First-principles data

Formula; Space group; System; Functional; Workfunction [eV]
Na2Pd6B; Fm-3m; (111) slab; r²SCAN; 4.14
palladium ditelluride; P-3m1; (0001) slab; r2SCAN+rVV10; 4.88
W5N6; P63/mcm; (10-10) slab; r²SCAN; 4.28
B2 MnNi; Pm-3m; (111) surface; r²SCAN; 4.02
MgPt2; Fd-3m; (100) surface; r²SCAN; 4.53
PbTe2; I4/mcm; (001) slab; r2SCAN+rVV10; 3.47
Hf3Al2; P42/mnm; (100) slab; r²SCAN; 3.88
CaPtIn2; Cmcm; (130) surface; r2SCAN+rVV10; 3.82
Ca3NiSn3; C2/m; (20-1) slab, without spin polarization; r2SCAN+rVV10; 2.76
Sc7Al3; Cmmm; (100) surface; r²SCAN; 3.36
Heusler Ni2VAl; -; (111) slab, without spin polarization; r²SCAN; 4.56
Pr3Rh7Pd2; R-3m; (01-15) surface; r²SCAN; 3.65
TaNb12In3; Pmmm; (114) surface; r²SCAN; 3.96
cubic perovskite SrNbO3; Pm-3m; (100) surface; r²SCAN; 2.52
MgHf3N4; C2/m; (101) slab; r²SCAN; 1.82
SrNi2Ge; P63/mmc; (0001) surface, no spin; r²SCAN; 2.38